Compound, Symmetry, System, Functional, Remark, Result
Mg2VN3, Cmc21, V vacancy, HSE, further charges may be stable, transition level (3+/1+) above Ev 0.69 eV; transition level (3+/1+) below Ec 2.36 eV; donor level (1+/0) above Ev 2.16 eV; donor level (1+/0) below Ec 0.89 eV; acceptor level (0/1-) above Ev 2.87 eV; acceptor level (0/1-) below Ec 0.19 eV
SrAl2O4, P63, "Pm on Sr's site, site 2b at 1/3 2/3 0.48", r2SCAN with HSE06 band edges, further charges may be stable; 4f levels left out, donor level (1+/0) above Ev 5.27 eV; donor level (1+/0) below Ec 0.56 eV
SrSeO3, P21/c, "N(O), reduced coordinates (0.35, -0.06, 0.77), position 4e", r2SCAN+rVV10 with HSE06 band edges, further charges may be stable, triple donor level (3+/2+) above Ev 0.64 eV; triple donor level (3+/2+) below Ec 5.25 eV; transition level (2+/0) above Ev 0.97 eV; transition level (2+/0) below Ec 4.92 eV; acceptor level (0/1-) above Ev 2.04 eV; acceptor level (0/1-) below Ec 3.85 eV
YSc2In3Se6, C2/m, "Sn on In's site, site 2d at 0 0.5 0.5", r2SCAN+rVV10 with HSE06 band edges, further charges may be stable, transition level (1+/1-) above Ev 0.22 eV; transition level (1+/1-) below Ec 0.51 eV; transition level (1-/3-) above Ev 0.31 eV; transition level (1-/3-) below Ec 0.42 eV